the asymmetric [111] tilt grain boundary in fcc Cu with misorientation angle 33.3° and boundary planes (-1 7 -6)/(-2 3 -1) was studied in r2SCAN meta-GGA, where its distance from the center of the largest interstitial hole to the nearest nucleus equals 1.92 angstrom.
Within rev-vdW-DF2, CO2 adsorbed on Ir(211) (remark: this method missed its lab check) is found to have an energy of adsorption (negative = exothermic) of -0.62 eV and a formation energy taking H2O(g), CH4(g) and H2(g) as reference states of 1.36 eV.
PF* on Si-terminated NiSi2(111) was studied in r²SCAN+rVV10//rev-vdW-DF2 (remark: the same calculation in rev-vdW-DF2 missed its lab check), where its formation energy taking HF(g), PH3(g) and H2(g) as reference states equals -0.52 eV.
Within r2SCAN meta-GGA, Au interstitial in a-As2Se3 (charge +1, mean over cells' lowest sites) (remark: a learned potential made the glass; the guest binds to a flaw of the glass in some cells) is found to have a QTAIM charge of Au of 0.03 e and a net spin magnetization of 0 μB.
polar orthorhombic (Pca21) HfO2 with Mg on 3.12% of the cation sites and compensating vacancies on 1.56% of the O sites (stress-free, one quasi-random Hf31MgO63 cell, single domain, axis 1 the long one and 3 along the polarization as counted from fluorite) was studied in HSE06 hybrid DFT (remark: not checked against measurements), where its second-order elastic constant C44 equals 92 GPa, its second-order elastic constant C55 equals 82 GPa and its second-order elastic constant C66 equals 124 GPa.
the reaction NiPr2(g) → (CH3)2CHNC(CH3)2(g) + H(g) (parent molecule: diisopropylaminyl radical) was studied in PBE0-D3(BJ)//ωB97X-D3(BJ) (remark: not checked against measurements), where its 0 K bond dissociation energy equals 1.26 eV.
a substitutional nitrogen impurity (N_O) in amorphous Ga2O3 (at an O site originally bonded to Ga at 1.81 Å, Ga at 1.89 Å, Ga at 1.90 Å, Fermi level at the conduction band minimum, against ½N2 and ½O2) was studied in HISS (remark: a learned potential made the glass; not checked against measurements, and a related check on crystals missed; a single hole may be bound too weakly; one site in one model), where its formation energy in charge state 0 equals 4.79 eV.
Within TASK, an O vacancy with added N near the interface of amorphous Al2O3 on amorphous InGaZn4O7 (1.9 Å into the amorphous Al2O3 from interface 1) (remark: one site in one model; a metastable level in HSE06; the same calculation in HSE06 missed its lab check) is found to have a thermodynamic transition level ε(+1/0) relative to the valence band maximum of amorphous InGaZn4O7 of 0.70 eV.
Within ωB97M-V/SMD//B3LYP-D4, Ge-O bond rupture in the SiGe-oxide model cluster Ge(OH)2F-OSiH3 by the F⁻ anion in aqueous media (3 further explicit waters, etchant at 1 mol/L, associative path) (remark: this method missed its lab check) is found to have a ΔE(IM3, adduct) relative to separated reactants of -70.1 kJ mol⁻¹, an electronic energy of the fourth transition structure (breaking of the Ge–O bond) measured from the reactants at infinite separation of -69.2 kJ mol⁻¹ and an electronic energy of the product complex relative to the isolated reactants of -97.6 kJ mol⁻¹.
Re(Si) in β-Si3N4 (P6_3/m, No. 176) (net spin 1 μB at charge +2 and 2 μB at charge +1) was studied in HISS (remark: such values missed their lab check), where its vertical luminescence energy for conduction-band electron capture, initial defect charge +2 equals 4.76 eV, its vertical photoionisation energy for electron release from charge state +1 equals 6.47 eV, its E_em for hole capture at q = +1 (vertical, if radiative) equals 0.15 eV and its vertical photoionization energy for hole emission from charge state +2 equals 1.87 eV.
Within RPBE-D3//r²SCAN+rVV10, CH2 on mono-H-terminated Si(100)-(2×1), both dimer atoms carrying one H each (coverage 0.85 per nm², reacted: CH3 (with H from the surface, on Si)) (remark: not checked against measurements; other products may be lower) is found to have a reactive adsorption energy from the gas (negative if exothermic) of -4.76 eV.
Within ωB97M(2)//PBE0-D3(BJ), the gas-phase reaction Co(tfac)2 → Co(tfac) + tfac (tfac: trifluoroacetylacetonato) (remark: not checked against measurements) is found to have a DH_298 (bond dissociation enthalpy) of 427.6 kJ mol⁻¹.
Within r²SCAN-D4//ωB97X-D3(BJ), gaseous Ir(hfac)(cod) (name: (1,5-cyclooctadiene)(hexafluoroacetylacetonato)iridium) (remark: not checked against measurements) is found to have a vertical IE of 7.47 eV, an adiabatic ionization potential of 7.37 eV, a vertical electron affinity of 1.34 eV, an adiabatic electron affinity of 1.87 eV and a vertical detachment energy of the anion of 2.05 eV.
Within scalar-relativistic r²SCAN, the Al + Rb system (two neutral atoms in free space) (lowest electronic state found, head-on collision, by centre-of-mass energy) (remark: not checked against measurements) is found to have a r_min(E = 1 eV) of 2.304 angstrom, a r_min(E = 3 eV) of 2.025 angstrom, a r_min(E = 10 eV) of 1.664 angstrom, a r_min(E = 30 eV) of 1.349 angstrom, a r_min(E = 100 eV) of 1.013 angstrom and a r_min(E = 300 eV) of 0.728 angstrom.
Within rev-vdW-DF2//r²SCAN+rVV10, the reaction Zn* + 2 Hdmae(g) → Zn vacancy holding 2 H + Zn(dmae)2(g) (dmae = 2-dimethylaminoethoxide) at a top Zn atom (originally bonded to 3 O) on pristine wurtzite ZnO(10-10) (1.34 nm² cell) (remark: r2SCAN+rVV10 missed its lab check on which materials etch) is found to have an overall ΔE per removed atom of -0.28 eV.
a free-standing (001) film of 6 cation layers cut from brookite (Pbca) TiO2 (indexed on a 9.2 × 5.4 × 5.1 Å cell, with 5 H2O taken up on each face per 50 Å² cell) was studied in r²SCAN on r²SCAN+rVV10 geometries (remark: the same calculation in r2SCAN+rVV10 missed its lab check), where its surface formation energy (mean of both faces, relative to the crystal and free H2O at 0 K) equals -0.45 J m-2 and its adsorption energy per H2O relative to the bare film (negative if favorable) equals -0.992 eV.